Crystal  System  Functional  Remark  +2/0 CTL with respect to the VBM of Si [eV]
regular Si-Si bond with added 2 H near the interface of SiO2 on Si(001)  within non-crystalline SiO₂, 0.2 Å from interface no. 2  TASK  one site in one model; one charge is only metastable; the passivant doesn't stay bonded at the defect; the same calculation in HSE06 missed its lab check  -1.26